Q: What does r2SCAN give for La8AuIn2 in C2/m?
A: The electronic DOS at the Fermi energy is 0.81 per eV per atom.

Task: estimate the r2SCAN result for orthorhombic In₃La₆Pt in Pnnm.
Answer: electronic DOS at the Fermi energy 0.89 per eV per atom

Task: estimate the r2SCAN+rVV10 result for tetragonal Bi₂SbSr₄ in I4̄2d.
Answer: electronic DOS at the Fermi energy 0.79 per eV per atom

Task: estimate the r2SCAN result for rhombohedral Mg₄Ni₃Pd in R3̄m.
Answer: electronic DOS at the Fermi energy 0.31 per eV per atom

Task: estimate the r2SCAN+U result for tetragonal Cl₂Cu₂O₄Sr₂Yb in I4/mmm.
Answer: electronic DOS at the Fermi energy 0.52 per eV per atom

Task: estimate the r2SCAN result for YAg6Ga2 in P4/mmm.
Answer: electronic DOS at the Fermi energy 0.40 per eV per atom

Task: estimate the r2SCAN result for monoclinic Au₂GeP₂ in C2/m.
Answer: electronic DOS at the Fermi energy 0.31 per eV per atom

Q: What does r2SCAN give for orthorhombic OSbSc₄Sn in Cmcm?
A: The electronic DOS at the Fermi energy is 0.61 per eV per atom.

Task: estimate the r2SCAN result for orthorhombic Al₆Au₂Pd in Immm.
Answer: electronic DOS at the Fermi energy 0.32 per eV per atom

Q: What does r2SCAN give for orthorhombic Cu₂La₃O₈Sr in Amm2?
A: The electronic DOS at the Fermi energy is 0.060 per eV per atom.

Task: estimate the r2SCAN result for tetragonal As₄CrLa₂Rh₃ in P4̄m2.
Answer: electronic DOS at the Fermi energy 0.44 per eV per atom

Q: What does r2SCAN give for ScHf2P3 in Pnma?
A: The electronic DOS at the Fermi energy is 0.36 per eV per atom.

Task: estimate the r2SCAN result for tetragonal Pd₁₅Sn₄Y in P4/mmm.
Answer: electronic DOS at the Fermi energy 0.13 per eV per atom

Q: What does r2SCAN give for monoclinic Al₅Pd₂ in C2/c?
A: The electronic DOS at the Fermi energy is 0.21 per eV per atom.

Q: What does r2SCAN give for Hf4GeAs3 in P-3m1?
A: The electronic DOS at the Fermi energy is 0.32 per eV per atom.

Q: What does r2SCAN give for tetragonal MoNb₂Ta in P4/mmm?
A: The electronic DOS at the Fermi energy is 1.05 per eV per atom.

Task: estimate the r2SCAN+rVV10 result for hexagonal CsMo₃Te₃ in P6₃/m.
Answer: electronic DOS at the Fermi energy 0.12 per eV per atom

Q: What does r2SCAN give for cubic IrMgNiZr in F4̄3m?
A: The electronic DOS at the Fermi energy is 0.59 per eV per atom.

Task: estimate the r2SCAN result for tetragonal AgFeZn₆ in P4/mmm.
Answer: electronic DOS at the Fermi energy 0.35 per eV per atom

Q: What does r2SCAN give for rhombohedral BaIn₃Sr₃ in R3̄m?
A: The electronic DOS at the Fermi energy is 0.78 per eV per atom.

Task: estimate the r2SCAN+U result for monoclinic Ag₅O₃₂V₁₂ in Cm.
Answer: electronic DOS at the Fermi energy 0.058 per eV per atom

Q: What does r2SCAN give for Ti2Te in Cmcm?
A: The electronic DOS at the Fermi energy is 0.60 per eV per atom.

Task: estimate the r2SCAN result for hexagonal CoHf₃Pd₂Zn₃ in P6̄2m.
Answer: electronic DOS at the Fermi energy 0.30 per eV per atom

Q: What does r2SCAN give for Y5Ru2Rh in I4/mcm?
A: The electronic DOS at the Fermi energy is 0.53 per eV per atom.